formula  space group  theory  calculated band gap [eV]
Y15Zr22N40  R-3m  r²SCAN  0.00
MnNb35N18  Cm  GGA-PBEsol  0.00